Computed values

Within GGA-PBEsol, Lu substituting for Sn in Ta3Sn in Pm-3n (1 in 8) is found to have a mean density of states in a window of roughly ±0.4 eV centred on EF of 0.928 states/eV per atom.
Within LDA, Ta replacing vanadium (site 2 of 2) in ordered MoVS1.5Se2.5 in Pm (substituted fraction x = 1/4) is found to have a mean density of states in a window of roughly ±0.4 eV centred on EF of 0.556 states/eV per atom.
A neutral Y monovacancy (site 2 of 2) in GaY6Te5 in C2/m (supercell size: 36 atoms) was studied in GGA-PBEsol, where its mean density of states in a window of roughly ±0.4 eV centred on EF equals 0.393 states/eV per atom.
AlZnY2 in Amm2 was studied in BEEF-vdW, where its mean density of states in a window of roughly ±0.4 eV centred on EF equals 1.039 states/eV per atom.
SnGe6 in Imm2 was studied in GGA-PBEsol (remark: doubtful: it relaxed to a cell whose proportions differ from the given one's by over 8%), where its mean density of states in a window of roughly ±0.4 eV centred on EF equals 0.061 states/eV per atom.
A neutral Pd vacancy (site 1 of 2) in FePd3 in I4/mmm (32-atom cell) was studied in r²SCAN, where its mean density of states in a window of roughly ±0.4 eV centred on EF equals 0.655 states/eV per atom, its near-EF spin polarization equals -40.08 %, its total magnetic moment per cell equals 33.43 Bohr magnetons and its highest spin magnetic moment among all atomic sites equals 3.484 Bohr magnetons.
Within r2SCAN-L, a neutral Se monovacancy in Y4SiSeS2 in P2/m (supercell size: 32 atoms) is found to have a mean density of states in a window of roughly ±0.4 eV centred on EF of 0.357 states/eV per atom.
InCo2Ta in Fm-3m was studied in r²SCAN, where its mean density of states in a window of roughly ±0.4 eV centred on EF equals 0.284 states/eV per atom, its near-EF spin polarization equals 47.63 % and its highest spin magnetic moment among all atomic sites equals 1.191 Bohr magnetons.
V2Ta3CN4 in P-6m2 was studied in HSE, where its mean density of states in a window of roughly ±0.4 eV centred on EF equals 0.280 states/eV per atom.
Within WC, MgHfRhGa in F-43m is found to have a mean density of states in a window of roughly ±0.4 eV centred on EF of 0.449 states/eV per atom.
Within optB88-vdW, a neutral Hf vacancy in HfZrAsP in P-6m2 (32-atom cell) is found to have a mean density of states in a window of roughly ±0.4 eV centred on EF of 0.374 states/eV per atom.
Within HSE, Pt3ZrCa2Ge4 in P-4m2 is found to have a mean density of states in a window of roughly ±0.4 eV centred on EF of 0.354 states/eV per atom.
Within r²SCAN, a neutral C interstitial in Ba2TaRuO6 in P4/mmm (30-atom cell) is found to have a mean density of states in a window of roughly ±0.4 eV centred on EF of 0.069 states/eV per atom, a near-EF spin polarization of -58.57 %, a total magnetic moment per cell of 1 Bohr magnetons and a highest spin magnetic moment among all atomic sites of 0.519 Bohr magnetons.
Neutral C at an interstitial site in NiZr4S8 in C2/m (supercell size: 26 atoms) was studied in optB88-vdW, where its mean density of states in a window of roughly ±0.4 eV centred on EF equals 0.375 states/eV per atom.
Within rVV10, Bi replacing Te in Pt3TeSSe4 in P3m1 (substituted fraction x = 1/4) is found to have a mean density of states in a window of roughly ±0.4 eV centred on EF of 0.309 states/eV per atom.
Pt7Co in Fm-3m was studied in WC, where its mean density of states in a window of roughly ±0.4 eV centred on EF equals 1.408 states/eV per atom, its near-EF spin polarization equals -28.89 % and its highest spin magnetic moment among all atomic sites equals 2.114 Bohr magnetons.